Computed values

Within r²SCAN, orthorhombic NiAgCuAl (Pmmm) is found to have a longest Ni–X distance (X = first-shell neighbor) of 2.736 angstrom.
triclinic SrCa$_7$Ni$_4$ (P1) (+3% biaxial strain parallel to (100)) was studied in r²SCAN, where its longest Ni–X distance (X = first-shell neighbor) equals 2.322 angstrom and its strain along the (100) plane normal equals -1.876 %.
Within r2SCAN+rVV10, orthorhombic Ni$_{10}$SnSiSe$_4$ (Cmmm) (ε_[001] = -1.6%, uniaxial) is found to have a longest Ni–X distance (X = first-shell neighbor) of 2.667 angstrom and a mean transverse normal strain of 0.511 %.
Within GGA-PBEsol, orthorhombic Pt$_7$Ni$_5$ (Pmm2) (-2% biaxial strain parallel to (010)) is found to have a longest Ni–X distance (X = first-shell neighbor) of 2.999 angstrom and a strain along the (010) plane normal of 2.410 %.
Co2PtNi (Amm2) (-4.5% biaxial strain in the (100) plane) was studied in GGA-PBEsol, where its longest Ni–X distance (X = first-shell neighbor) equals 2.562 angstrom.